First-principles data

revTPSS predicts that NbPO5 (P4/nmm) has a calculated widest gap near the Fermi level of 3.337 eV and a calculated gap between filled and empty levels of 3.337 eV.
DFT (r2SCAN) predicts that a (11-20)-oriented FeNiSe2 surface (P-3m1, trigonal) (5.4 Å film) (remark: doubtful) has a density of states within about 0.2 eV of the Fermi level of 1.072 states/eV per atom.
HSEsol gives 2H-moly disulfide (P63/mmc, hexagonal) (remark: doubtful: the step to a band edge, which was taken from another method's bands, may not hold here) a calculated widest gap near the Fermi level of 1.310 eV and a calculated gap between filled and empty levels of 1.310 eV.
WC gives a (001)-oriented rock salt gallium mononitride surface (Fm-3m, cubic) (12.8 Å film) a surface energy of 1.13 J/m2.
DFT (PBE) predicts that the (100) surface of CoCuGe2 (Pmn21) (7.1 Å film) has a density of states within about 0.4 eV of the Fermi level of 0.707 states/eV per atom.
PET-OMat-S (machine-learned potential) gives substitutional phosphorus on the tellurium site (site 2 of 4) in NbWTe4 (Cm, monoclinic) (1 in 24) (remark: doubtful: it includes the strain energy of another functional's geometry) a substitution energy of 0.52 eV.
DFT (PBE) predicts that a (100)-oriented Co2HfSi2 surface (I4/mmm, tetragonal) (7.4 Å film) (remark: doubtful: it includes the strain energy of another functional's geometry) has a surface energy of 2.57 J/m2.
hybrid DFT (HSE06) predicts that a two-dimensional (2D) nanosheet of Ge2S3Se (remark: doubtful) has an electron affinity of 5.68 eV.
DFT (r2SCAN) predicts that a (11-20)-oriented FeCo2 surface (P-6m2, hexagonal) (3.7 Å film) has a density of states within about 0.2 eV of the Fermi level of 0.697 states/eV per atom, a spin polarisation near the Fermi level of -67.17 % and a largest spin moment on one atom of 3.082 μB.
DFT (PBE) gives Zn substituting for Li (3-fold site) in Li2HfWO6 (R3) (1 in 8) a lattice constant a of 5.224 Å, a lattice constant c of 14.00 Å, a mean distance from the doped site to its 3 nearest neighbours of 1.987 Å and a change in volume per atom of 1.044 %.
DFT (PBE) predicts that a (010)-oriented Zn5SSe3Te surface (Imm2, orthorhombic) (8.0 Å film) (remark: doubtful: it includes the strain energy of another functional's geometry) has a surface energy of 0.35 J/m2.
DFT (PBEsol) gives NiPdMn2 (I4/mmm, tetragonal) (remark: not the ground state; doubtful: the cell and its end members may not have kept one structure) an energy of mixing from NiMn and PdMn in the Pm-3m structure of 47.59 meV/atom.
MACE-MPA-0 (machine-learned potential) predicts that Bi substituting for Sr in Sr2ZnN2 (I4/mmm) (1 in 10) has a substitution energy of 2.48 eV.
WC gives the (001) surface of rock-salt TaC (Fm-3m) (6.7 Å film) a density of states within about 0.2 eV of the Fermi level of 0.327 states/eV per atom.
rev-vdW-DF2 predicts that a sheet of Sc2Ge2S5 (P-3m1) (1 layer) has a mean electron effective mass of 0.27 m_e.
PET-OMAD-S (machine-learned potential) gives a (111)-oriented L12 TiPt3 surface (Pm-3m, cubic) (9.0 Å film) a surface energy of 1.79 J/m2.